Simulation summary

At the DD-r2SCAN level, a Hf–Mg defect pair (HfAl–MgAl) in theta-Al2O3 in C2/m (lowest-energy configuration for each charge state) (remark: the supercell may bias an open shell's anisotropy; not checked against measurements) shows a lowest principal value of the elastic dipole (positive if it expands the crystal) (charge -1, Fermi level at the valence band top) of 16.7 eV, a middle principal value of the elastic dipole (positive if it expands the crystal) (charge -1, Fermi level at the valence band top) of 22.3 eV and a highest principal value of the elastic dipole (positive if it expands the crystal) (charge -1, Fermi level at the valence band top) of 29.3 eV. According to HSE06, an Y–vacancy defect pair (YAl–VN) in AlN (lowest-energy configuration for each charge state) (remark: not checked against measurements) has a lowest principal value of the elastic dipole (positive if it expands the crystal) (charge 0) of 9.1 eV, a middle principal value of the elastic dipole (positive if it expands the crystal) (charge 0) of 12.1 eV and a highest principal value of the elastic dipole (positive if it expands the crystal) (charge 0) of 17.0 eV. According to DD-r2SCAN, a N–Y defect pair (NO–YHf) in ordered Hf0.5Zr0.5O2 in Pc (ordered alloy, lowest-energy configuration for each charge state) (remark: not checked against measurements) has a lowest principal value of the elastic dipole (positive if it expands the crystal) (charge +2, Fermi level at the valence band top) of 9.5 eV, a middle principal value of the elastic dipole (positive if it expands the crystal) (charge +2, Fermi level at the valence band top) of 20.2 eV and a highest principal value of the elastic dipole (positive if it expands the crystal) (charge +2, Fermi level at the valence band top) of 21.2 eV. According to HSE06, a Ca–H defect pair (Ca_Hf–H_i) in monoclinic HfO2 in P21/c (lowest-energy configuration for each charge state) (remark: not checked against measurements) has a lowest principal value of the elastic dipole (positive if it expands the crystal) (charge -1, Fermi level at the valence band top) of 5.9 eV, a middle principal value of the elastic dipole (positive if it expands the crystal) (charge -1, Fermi level at the valence band top) of 8.2 eV and a highest principal value of the elastic dipole (positive if it expands the crystal) (charge -1, Fermi level at the valence band top) of 17.2 eV. According to HSE06, a Te–Te defect pair (TeSi–TeSi) in Si (lowest-energy configuration for each charge state) has a lowest principal value of the elastic dipole (positive if it expands the crystal) (charge +2, Fermi level at the valence band top) of 13.6 eV, a middle principal value of the elastic dipole (positive if it expands the crystal) (charge +2, Fermi level at the valence band top) of 13.6 eV and a highest principal value of the elastic dipole (positive if it expands the crystal) (charge +2, Fermi level at the valence band top) of 20.5 eV.